Simulation summary

- trigonal ordered NbS₁.₅Se₀.₅ (space group P3m1), -1% biaxial strain in the (0001) plane: PBE+D3(BJ) lattice strain Δd/d_0 of the (0001) planes 0.467 %